Simulation summary

At the transition-state theory with Eckart tunneling on PW6B95-D3(BJ)//ωB97X-D3(BJ) level, the gas-phase protolysis Ru(acac)3 + HCl → Ru(acac)2Cl + Hacac (Hacac: acetylacetone (enol), acac: acetylacetonate) (remark: the same calculation in ωB97M-V missed its lab check on rates) shows a log10 of the rate constant in cm³ molecule⁻¹ s⁻¹ (100 °C, high-pressure limit) of -24.8, a log10 of the rate constant in cm³ molecule⁻¹ s⁻¹ (200 °C, high-pressure limit) of -22.5, a log10 of the rate constant in cm³ molecule⁻¹ s⁻¹ (300 °C, high-pressure limit) of -20.9 and a log10 of the rate constant in cm³ molecule⁻¹ s⁻¹ (400 °C, high-pressure limit) of -19.8.

According to transition-state theory with Eckart tunneling on ωB97M-V//ωB97X-D3(BJ), the gas-phase ligand-exchange reaction WH3Cl3 + SiH4 → WH4Cl2 + SiH3Cl (remark: not checked against measurements) has a log10 of the rate constant in cm³ molecule⁻¹ s⁻¹ (100 °C, high-pressure limit) of -22.5, a log10 of the rate constant in cm³ molecule⁻¹ s⁻¹ (200 °C, high-pressure limit) of -20.5, a log10 of the rate constant in cm³ molecule⁻¹ s⁻¹ (300 °C, high-pressure limit) of -19.2 and a log10 of the rate constant in cm³ molecule⁻¹ s⁻¹ (400 °C, high-pressure limit) of -18.3.

According to transition-state theory with Eckart tunneling on r2SCAN-D4//ωB97X-D3(BJ), the gas-phase ligand-exchange reaction TaF5 + BBr3 → TaBrF4 + BBr2F (remark: not checked against measurements; part of the path wasn't followed, so the barrier may be higher; overstated, as the saddle lies below the reactants) has a log10 of the rate constant in cm³ molecule⁻¹ s⁻¹ (100 °C, high-pressure limit) of -14.3, a log10 of the rate constant in cm³ molecule⁻¹ s⁻¹ (200 °C, high-pressure limit) of -14.4, a log10 of the rate constant in cm³ molecule⁻¹ s⁻¹ (300 °C, high-pressure limit) of -14.5 and a log10 of the rate constant in cm³ molecule⁻¹ s⁻¹ (400 °C, high-pressure limit) of -14.5.

According to transition-state theory with Eckart tunneling on PW6B95-D3(BJ)//ωB97X-D3(BJ), the gas-phase ligand exchange Ta((CH3)3CN)(N(CH3)2)3 + BCl3 → Ta((CH3)3CN)(N(CH3)2)2Cl + BCl2N(CH3)2 (remark: not checked against measurements; in ωB97M-V at 300 °C it's limited by collisions, so only an upper bound; overstated, as the saddle lies below the reactants) has a log10 of the rate constant in cm³ molecule⁻¹ s⁻¹ (100 °C, high-pressure limit) of -9.6, a log10 of the rate constant in cm³ molecule⁻¹ s⁻¹ (200 °C, high-pressure limit) of -9.6, a log10 of the rate constant in cm³ molecule⁻¹ s⁻¹ (300 °C, high-pressure limit) of -9.5 and a log10 of the rate constant in cm³ molecule⁻¹ s⁻¹ (400 °C, high-pressure limit) of -9.5.

At the transition-state theory with Eckart tunneling on r2SCAN-D4//ωB97X-D3(BJ) level, the protonolysis reaction GeH3I(g) + HI(g) → GeH2I2(g) + H2(g) (remark: the same calculation in ωB97M-V missed its lab check on rates) shows a log10 of the rate constant in cm³ molecule⁻¹ s⁻¹ (100 °C, high-pressure limit) of -31.0, a log10 of the rate constant in cm³ molecule⁻¹ s⁻¹ (200 °C, high-pressure limit) of -27.1, a log10 of the rate constant in cm³ molecule⁻¹ s⁻¹ (300 °C, high-pressure limit) of -24.6 and a log10 of the rate constant in cm³ molecule⁻¹ s⁻¹ (400 °C, high-pressure limit) of -22.8.

According to transition-state theory with Eckart tunneling on PBE0-D3(BJ)//ωB97X-D3(BJ), the gas-phase oxidative addition Rh(hfac)(CO)2 + Si2H6 → Rh(SiH3)2(hfac)(CO)2 (hfac: hexafluoroacetylacetonate) (remark: the same calculation in ωB97M-V missed its lab check on rates; may be far slower at low pressure) has a log10 of the rate constant in cm³ molecule⁻¹ s⁻¹ (100 °C, high-pressure limit) of -24.4, a log10 of the rate constant in cm³ molecule⁻¹ s⁻¹ (200 °C, high-pressure limit) of -22.4, a log10 of the rate constant in cm³ molecule⁻¹ s⁻¹ (300 °C, high-pressure limit) of -21.0 and a log10 of the rate constant in cm³ molecule⁻¹ s⁻¹ (400 °C, high-pressure limit) of -20.1.

At the transition-state theory with Eckart tunneling on CCSD(T)//ωB97X-D3(BJ) level, the gas-phase protolysis Pt(CH3)2(CO)2 + HBr → Pt(CH3)Br(CO)2 + CH4 (remark: the same calculation in ωB97M-V missed its lab check on rates; its basis overbinds saddles with such heavy atoms, so the barrier is probably too low) shows a log10 of the rate constant in cm³ molecule⁻¹ s⁻¹ (100 °C, high-pressure limit) of -23.3, a log10 of the rate constant in cm³ molecule⁻¹ s⁻¹ (200 °C, high-pressure limit) of -21.3, a log10 of the rate constant in cm³ molecule⁻¹ s⁻¹ (300 °C, high-pressure limit) of -19.9 and a log10 of the rate constant in cm³ molecule⁻¹ s⁻¹ (400 °C, high-pressure limit) of -18.9.

According to transition-state theory with Eckart tunneling on PBE0-D3(BJ)//ωB97X-D3(BJ), the abstraction reaction RhH(PF3)4 + Cl → Rh(PF3)4 + HCl in the gas phase (remark: not checked against measurements; in ωB97M-V at 300 °C it's limited by collisions, so only an upper bound; overstated, as the saddle lies below the reactants) has a log10 of the rate constant in cm³ molecule⁻¹ s⁻¹ (100 °C, high-pressure limit) of -9.4, a log10 of the rate constant in cm³ molecule⁻¹ s⁻¹ (200 °C, high-pressure limit) of -9.4, a log10 of the rate constant in cm³ molecule⁻¹ s⁻¹ (300 °C, high-pressure limit) of -9.3 and a log10 of the rate constant in cm³ molecule⁻¹ s⁻¹ (400 °C, high-pressure limit) of -9.3.

According to transition-state theory with Eckart tunneling on PW6B95-D3(BJ)//ωB97X-D3(BJ), the gas-phase protolysis Sc(Me-amd)Cp2 + CH3OH → Sc(Me-amd)(CH3O)Cp + CpH (Me-amd: N,N'-dimethylacetamidinate) (remark: the same calculation in ωB97M-V missed its lab check on rates) has a log10 of the rate constant in cm³ molecule⁻¹ s⁻¹ (100 °C, high-pressure limit) of -22.4, a log10 of the rate constant in cm³ molecule⁻¹ s⁻¹ (200 °C, high-pressure limit) of -20.9, a log10 of the rate constant in cm³ molecule⁻¹ s⁻¹ (300 °C, high-pressure limit) of -19.9 and a log10 of the rate constant in cm³ molecule⁻¹ s⁻¹ (400 °C, high-pressure limit) of -19.2.

At the transition-state theory with Eckart tunneling on PW6B95-D3(BJ)//ωB97X-D3(BJ) level, the gas-phase abstraction Ti(N(CH3)2)3Cp + CH3 → Ti(CH3NCH2)(N(CH3)2)2Cp + CH4 (remark: not checked against measurements) shows a log10 of the rate constant in cm³ molecule⁻¹ s⁻¹ (100 °C, high-pressure limit) of -15.7, a log10 of the rate constant in cm³ molecule⁻¹ s⁻¹ (200 °C, high-pressure limit) of -15.3, a log10 of the rate constant in cm³ molecule⁻¹ s⁻¹ (300 °C, high-pressure limit) of -15.0 and a log10 of the rate constant in cm³ molecule⁻¹ s⁻¹ (400 °C, high-pressure limit) of -14.7.

At the transition-state theory with Eckart tunneling on ωB97M-V//ωB97X-D3(BJ) level, the gas-phase ligand-exchange reaction SiHBr3 + SiH4 → SiH2Br2 + SiH3Br (remark: not checked against measurements) shows a log10 of the rate constant in cm³ molecule⁻¹ s⁻¹ (100 °C, high-pressure limit) of -39.1, a log10 of the rate constant in cm³ molecule⁻¹ s⁻¹ (200 °C, high-pressure limit) of -33.5, a log10 of the rate constant in cm³ molecule⁻¹ s⁻¹ (300 °C, high-pressure limit) of -29.9 and a log10 of the rate constant in cm³ molecule⁻¹ s⁻¹ (400 °C, high-pressure limit) of -27.3.

At the transition-state theory with Eckart tunneling on ωB97M-V//ωB97X-D3(BJ) level, the gas-phase protolysis MoH2(EtCp)2 + HCl → MoH2(EtCp)Cl + EtCpH (EtCpH: 1-ethylcyclopentadiene) (remark: this method missed its lab check on rates) shows a log10 of the rate constant in cm³ molecule⁻¹ s⁻¹ (100 °C, high-pressure limit) of -29.9, a log10 of the rate constant in cm³ molecule⁻¹ s⁻¹ (200 °C, high-pressure limit) of -26.5, a log10 of the rate constant in cm³ molecule⁻¹ s⁻¹ (300 °C, high-pressure limit) of -24.3 and a log10 of the rate constant in cm³ molecule⁻¹ s⁻¹ (400 °C, high-pressure limit) of -22.7.

At the transition-state theory with Eckart tunneling on ωB97M-V//ωB97X-D3(BJ) level, the gas-phase protolysis Ru(EtCp)(dmpd) + HI → Ru(dmpd)I + EtCpH (EtCpH: 1-ethylcyclopentadiene, dmpd: 2,4-dimethylpentadienyl) (remark: this method missed its lab check on rates; a structure keeps a stray imaginary mode; a lower saddle may exist) shows a log10 of the rate constant in cm³ molecule⁻¹ s⁻¹ (100 °C, high-pressure limit) of -36.7, a log10 of the rate constant in cm³ molecule⁻¹ s⁻¹ (200 °C, high-pressure limit) of -31.7, a log10 of the rate constant in cm³ molecule⁻¹ s⁻¹ (300 °C, high-pressure limit) of -28.5 and a log10 of the rate constant in cm³ molecule⁻¹ s⁻¹ (400 °C, high-pressure limit) of -26.2.

At the transition-state theory with Eckart tunneling on PW6B95-D3(BJ)//ωB97X-D3(BJ) level, the gas-phase protolysis SiBr3NH2 + NH3 → SiBr2(NH2)2 + HBr (remark: the same calculation in ωB97M-V missed its lab check on rates) shows a log10 of the rate constant in cm³ molecule⁻¹ s⁻¹ (100 °C, high-pressure limit) of -17.3, a log10 of the rate constant in cm³ molecule⁻¹ s⁻¹ (200 °C, high-pressure limit) of -16.7, a log10 of the rate constant in cm³ molecule⁻¹ s⁻¹ (300 °C, high-pressure limit) of -16.3 and a log10 of the rate constant in cm³ molecule⁻¹ s⁻¹ (400 °C, high-pressure limit) of -15.9.

According to transition-state theory with Eckart tunneling on ωB97M-V//ωB97X-D3(BJ), the gas-phase reaction of Ru(CH2CHCH2)2(cod) with Si2H6 giving Ru(CH2CHCH2)(SiH3)(cod) and SiH3CH2CHCH2 (cod: 1,5-cyclooctadiene) (remark: not checked against measurements; part of the path wasn't followed, so the barrier may be higher; a far lower saddle may exist; another path may be far faster) has a log10 of the rate constant in cm³ molecule⁻¹ s⁻¹ (100 °C, high-pressure limit) of -29.8, a log10 of the rate constant in cm³ molecule⁻¹ s⁻¹ (200 °C, high-pressure limit) of -26.4, a log10 of the rate constant in cm³ molecule⁻¹ s⁻¹ (300 °C, high-pressure limit) of -24.3 and a log10 of the rate constant in cm³ molecule⁻¹ s⁻¹ (400 °C, high-pressure limit) of -22.7.

According to transition-state theory with Eckart tunneling on PW6B95-D3(BJ)//ωB97X-D3(BJ), the gas-phase protolysis Nb((CH3)3CN)(N(CH3)2)3 + CH3CH(CH3)OH → Nb(CH3CH(CH3)O)((CH3)3CN)(N(CH3)2)2 + HN(CH3)2 (remark: the same calculation in ωB97M-V missed its lab check on rates; overstated, as the saddle lies below the reactants) has a log10 of the rate constant in cm³ molecule⁻¹ s⁻¹ (100 °C, high-pressure limit) of -13.7, a log10 of the rate constant in cm³ molecule⁻¹ s⁻¹ (200 °C, high-pressure limit) of -14.2, a log10 of the rate constant in cm³ molecule⁻¹ s⁻¹ (300 °C, high-pressure limit) of -14.6 and a log10 of the rate constant in cm³ molecule⁻¹ s⁻¹ (400 °C, high-pressure limit) of -14.8.

According to transition-state theory with Eckart tunneling on PW6B95-D3(BJ)//ωB97X-D3(BJ), the protonolysis reaction BCl3(g) + CH3C(O)OH(g) → BCl2OC(CH3)(O)(g) + HCl(g) (remark: the same calculation in ωB97M-V missed its lab check on rates; overstated, as the saddle lies below the reactants) has a log10 of the rate constant in cm³ molecule⁻¹ s⁻¹ (100 °C, high-pressure limit) of -13.1, a log10 of the rate constant in cm³ molecule⁻¹ s⁻¹ (200 °C, high-pressure limit) of -13.4, a log10 of the rate constant in cm³ molecule⁻¹ s⁻¹ (300 °C, high-pressure limit) of -13.6 and a log10 of the rate constant in cm³ molecule⁻¹ s⁻¹ (400 °C, high-pressure limit) of -13.7.

According to transition-state theory with Eckart tunneling on PBE0-D3(BJ)//ωB97X-D3(BJ), the reaction YCl3(g) + Si2Cl6(g) → Y(SiCl3)Cl2(g) + SiCl4(g) (remark: not checked against measurements) has a log10 of the rate constant in cm³ molecule⁻¹ s⁻¹ (100 °C, high-pressure limit) of -23.2, a log10 of the rate constant in cm³ molecule⁻¹ s⁻¹ (200 °C, high-pressure limit) of -21.5, a log10 of the rate constant in cm³ molecule⁻¹ s⁻¹ (300 °C, high-pressure limit) of -20.4 and a log10 of the rate constant in cm³ molecule⁻¹ s⁻¹ (400 °C, high-pressure limit) of -19.6.

At the transition-state theory with Eckart tunneling on r2SCAN-D4//ωB97X-D3(BJ) level, the gas-phase abstraction by CH3 from the iridium dicarbonyl Ir(EtCp)(CO)2, yielding Ir(cyclo[C(CH2CH2)CHCHCHCH])(CO)2 and CH4 (remark: not checked against measurements) shows a log10 of the rate constant in cm³ molecule⁻¹ s⁻¹ (100 °C, high-pressure limit) of -18.5, a log10 of the rate constant in cm³ molecule⁻¹ s⁻¹ (200 °C, high-pressure limit) of -17.6, a log10 of the rate constant in cm³ molecule⁻¹ s⁻¹ (300 °C, high-pressure limit) of -16.9 and a log10 of the rate constant in cm³ molecule⁻¹ s⁻¹ (400 °C, high-pressure limit) of -16.4.

According to transition-state theory with Eckart tunneling on PBE0-D3(BJ)//ωB97X-D3(BJ), the gas-phase ligand exchange between Ta(N(CH3)2)5 and BH3 yielding TaH(N(CH3)2)4 and BH2N(CH3)2 (remark: not checked against measurements; in ωB97M-V at 300 °C it's limited by collisions, so only an upper bound; overstated, as the saddle lies below the reactants) has a log10 of the rate constant in cm³ molecule⁻¹ s⁻¹ (100 °C, high-pressure limit) of -9.2, a log10 of the rate constant in cm³ molecule⁻¹ s⁻¹ (200 °C, high-pressure limit) of -9.2, a log10 of the rate constant in cm³ molecule⁻¹ s⁻¹ (300 °C, high-pressure limit) of -9.1 and a log10 of the rate constant in cm³ molecule⁻¹ s⁻¹ (400 °C, high-pressure limit) of -9.1.

At the transition-state theory with Eckart tunneling on PBE0-D3(BJ)//ωB97X-D3(BJ) level, the protonolysis reaction Ga(CH3)2I(g) + HI(g) → Ga(CH3)I2(g) + CH4(g) (remark: the same calculation in ωB97M-V missed its lab check on rates) shows a log10 of the rate constant in cm³ molecule⁻¹ s⁻¹ (100 °C, high-pressure limit) of -16.6, a log10 of the rate constant in cm³ molecule⁻¹ s⁻¹ (200 °C, high-pressure limit) of -15.9, a log10 of the rate constant in cm³ molecule⁻¹ s⁻¹ (300 °C, high-pressure limit) of -15.4 and a log10 of the rate constant in cm³ molecule⁻¹ s⁻¹ (400 °C, high-pressure limit) of -15.0.

According to transition-state theory with Eckart tunneling on PW6B95-D3(BJ)//ωB97X-D3(BJ), the gas-phase protolysis RhCl3 + H2O2 → Rh(OOH)Cl2 + HCl (remark: the same calculation in ωB97M-V missed its lab check on rates; a ground state's spin is unsure; overstated, as the saddle lies below the reactants) has a log10 of the rate constant in cm³ molecule⁻¹ s⁻¹ (100 °C, high-pressure limit) of -10.9, a log10 of the rate constant in cm³ molecule⁻¹ s⁻¹ (200 °C, high-pressure limit) of -11.7, a log10 of the rate constant in cm³ molecule⁻¹ s⁻¹ (300 °C, high-pressure limit) of -12.1 and a log10 of the rate constant in cm³ molecule⁻¹ s⁻¹ (400 °C, high-pressure limit) of -12.4.

According to transition-state theory with Eckart tunneling on CCSD(T)//ωB97X-D3(BJ), the gas-phase ligand exchange Al(CH3)2Cl + SiF4 → Al(CH3)ClF + SiF3CH3 (remark: not checked against measurements) has a log10 of the rate constant in cm³ molecule⁻¹ s⁻¹ (100 °C, high-pressure limit) of -22.5, a log10 of the rate constant in cm³ molecule⁻¹ s⁻¹ (200 °C, high-pressure limit) of -20.9, a log10 of the rate constant in cm³ molecule⁻¹ s⁻¹ (300 °C, high-pressure limit) of -19.8 and a log10 of the rate constant in cm³ molecule⁻¹ s⁻¹ (400 °C, high-pressure limit) of -19.0.

At the transition-state theory with Eckart tunneling on PW6B95-D3(BJ)//ωB97X-D3(BJ) level, the abstraction reaction Ga(CH3)3 + Br → Ga(CH2)(CH3)2 + HBr in the gas phase (remark: the pair may be trapped as a complex) shows a log10 of the rate constant in cm³ molecule⁻¹ s⁻¹ (100 °C, high-pressure limit) of -16.8, a log10 of the rate constant in cm³ molecule⁻¹ s⁻¹ (200 °C, high-pressure limit) of -15.5, a log10 of the rate constant in cm³ molecule⁻¹ s⁻¹ (300 °C, high-pressure limit) of -14.6 and a log10 of the rate constant in cm³ molecule⁻¹ s⁻¹ (400 °C, high-pressure limit) of -13.9.

According to transition-state theory with Eckart tunneling on ωB97M-V//ωB97X-D3(BJ) (ωB97X-V for some structures), the homogeneous gas reaction MoOCl3 + Si2H6 → Mo(SiH3O)(SiH3)Cl3 (addition route) (remark: not checked against measurements; may be far slower at low pressure) has a log10 of the rate constant in cm³ molecule⁻¹ s⁻¹ (100 °C, high-pressure limit) of -25.8, a log10 of the rate constant in cm³ molecule⁻¹ s⁻¹ (200 °C, high-pressure limit) of -23.6, a log10 of the rate constant in cm³ molecule⁻¹ s⁻¹ (300 °C, high-pressure limit) of -22.2 and a log10 of the rate constant in cm³ molecule⁻¹ s⁻¹ (400 °C, high-pressure limit) of -21.1.